Simulation summary

Crystal; Case; Theory; Remark; Shortest bond from adsorbate O to surface Mo [Å]
Si(OEt)4 adsorbed on Mo(110), with half a layer of O in threefold hollows (2×1); coverage 0.89 per nm², intact; rev-vdW-DF2; at best metastable, as a reacted form is lower in r2SCAN+rVV10; 2.56